Simulation summary

Q: What does DFT-HSE06 give for In4Al2NP5 [Pm]?
A: The formation energy from the elements is -0.3 eV/atom.